Calculated properties

- DyPd2Si2 in I4/mmm, tetragonal, (101) slab, outermost layer Dy, subsurface Pd: r2SCAN work function Φ 2.57 eV
- YTa2N4 in Cmcm, orthorhombic, (001) slab, outermost layer YN, subsurface N: r2SCAN work function Φ 1.70 eV